Simulation summary

Q: What does DFT (r2SCAN) give for the Ga_Ag–In_Ag defect pair in Ag [Fm3̄m, cubic] (108-site supercell, 4.14 Å apart, on lattice sites 4.11 Å apart, sharing 4 host neighbours)?
A: The shortest In-Ag interatomic distance is 2.92 angstrom and the displacement of In from the ideal lattice site is 0.01 angstrom.